{"formula": "InGaZnO4 (amorphous, low density, 5.53 g/cm³)", "case": "O atom (bonded to 1 In, 1 Ga and 1 Zn; 3.40 Å from the defect) at an O vacancy (charge 0; the missing O was bonded to 2 In, 1 Ga and 1 Zn; nearest metals Ga at 1.4 Å, Zn at 1.6 Å, In at 2.5 Å, In at 2.9 Å and Ga at 3.1 Å)", "xc": "HSE06 on r2SCAN geometries", "remark": "such values missed their lab check; a learned potential made the glass", "¹⁷O NMR quadrupolar coupling parameter C_Q [MHz]": 6.01}
{"formula": "amorphous In-Ga-Zn oxide (In:Ga:Zn = 3:1:2)", "case": "O atom (bonded to 1 In, 1 Ga and 1 Zn at 1.86 to 2.18 Å), defect-free, quenched sample 6", "xc": "HSE06 on r2SCAN geometries", "remark": "such values missed their lab check; a learned potential made the glass", "¹⁷O NMR quadrupolar coupling parameter C_Q [MHz]": 3.68}